First-principles data

Within r²SCAN, SnGa<sub>3</sub>Rh<sub>4</sub>La<sub>2</sub> in P-4m2 is found to have a volume of 19.6 Å3/atom.
PdCdCs<sub>2</sub>F<sub>6</sub> in I4/mmm was studied in r2SCAN+SOC, where its valence-band spin splitting equals 0.00 meV, its VB spin-splitting coefficient α equals 0.00 eV Å, its spin splitting of the conduction band equals 0.00 meV and its spin-splitting parameter α of the conduction band equals 0.00 eV Å.
Al<sub>2</sub>CuTe<sub>3</sub>I in Cm was studied in r2SCAN+rVV10, where its computed minimum vertical gap between the valence and conduction bands equals 1.44 eV and its computed band gap with SOC equals 1.38 eV.
Within r2SCAN+U, FeLuCsO<sub>3</sub> in Cmcm is found to have a distance between the nearest iron and oxygen atoms of 1.96 Å, a distance between the nearest lutetium and oxygen atoms of 2.26 Å and a distance between the nearest cesium and oxygen atoms of 3.14 Å.
Cu<sub>2</sub>ThSrSi<sub>2</sub> in P-3m1 was studied in r²SCAN, where its E<sub>form</sub> equals -0.57 eV atom⁻¹.
Ba<sub>6</sub>As<sub>2</sub>PS in P2<sub>1</sub>/c was studied in r2SCAN+rVV10, where its number of 5p electrons per barium atom in filled states equals 6.0, its mean energy of the filled barium 5p states measured from the Fermi level equals -14.29 eV, its number of 4s electrons per arsenic atom in filled states equals 1.8, its mean energy of the filled arsenic 4s states measured from the Fermi level equals -9.92 eV, its number of 4p electrons per arsenic atom in filled states equals 4.9 and its mean energy of the filled arsenic 4p states measured from the Fermi level equals -1.94 eV.
Within r²SCAN, GaZrF5 in P21/c is found to have an EFG V<sub>zz</sub> (Ga) of 5.26 ×10²¹ V/m², an EFG asymmetry parameter η at the Ga site of 0.58, a size of the Ga NMR quadrupolar coupling C<sub>Q</sub> of 21.7 MHz, a Ga NQR frequency ν<sub>NQR</sub> (highest line) of 11.5 MHz, an EFG V<sub>zz</sub> (Zr) of -4.38 ×10²¹ V/m² and an EFG asymmetry parameter η at the Zr site of 0.69.
InNi<sub>9</sub>Ti<sub>2</sub> in P4/mmm was studied in r²SCAN, where its magnetisation μ<sub>0M</sub> equals 0.039 T and its spin polarization at E<sub>F</sub> equals -62 %.
Within r2SCAN+rVV10, C<sub>3</sub>H<sub>10</sub>Br<sub>3</sub>NSn in P2<sub>1</sub> is found to have a m*<sub>DOS</sub> (electrons) of 1.7 m0, an effective density of states at the conduction band edge at room temperature of 5.5e+19 per cm³, an energy distance from the lowest conduction band to the next of 0.01 eV, an effective mass of holes of 0.65 m0, a hole density-of-states effective mass of 0.65 m0 and a valence band effective density of states N<sub>v</sub> at room temperature of 1.3e+19 per cm³.
Sn<sub>2</sub>RhMg<sub>3</sub> in Immm was studied in r²SCAN, where its volume equals 20.6 Å3/atom.
Within r2SCAN shifted to the HSE06 gap, OsMgSrO<sub>6</sub> in P312 is found to have a computed blueshift of the absorption onset from the bandgap of 0.30 eV, a direct absorption onset at α = 10 μm⁻¹ of 2.91 eV, a 589 nm absorption coefficient due to k-conserving transitions of 0.00 per μm and an ideal solar cell efficiency for a 0.5 μm thick absorber with direct absorption only of 8.5 %.
Within r2SCAN+rVV10, C<sub>10</sub>H<sub>19</sub>NO<sub>6</sub> in P1 is found to have a distance to the convex hull of 200 meV per atom, a cohesive energy of 4.39 eV atom⁻¹ and a crystallographic density D<sub>x</sub> of 1.54 g/cc.
Within r2SCAN+rVV10, O (oxygen) in Fmmm is found to have a closest O–O contact distance of 1.21 Å.
Within r²SCAN, AgAc<sub>4</sub>LiO<sub>8</sub> in Cmmm is found to have a number of 4d electrons per silver atom in filled states of 9.1, an occupied Ag 4d band centre relative to the VBM of -4.79 eV, a number of 6d electrons per actinium atom in filled states of 1.1, an occupied Ac 6d band centre relative to the VBM of -1.82 eV, a number of 5f electrons per actinium atom in filled states of 0.4 and an occupied Ac 5f band centre relative to the VBM of -1.27 eV.
InTl<sub>3</sub>Eu<sub>2</sub> in P3m1 was studied in r²SCAN, where its computed band gap with SOC equals 0.00 eV.
Within r²SCAN, AgNiLa<sub>3</sub> in C2/m is found to have a product of resistivity and electron mean free path along the least favourable axis of 33.9 ×10⁻¹⁶ Ω m² and a transport spin polarization P<sub>t</sub> of -3 %.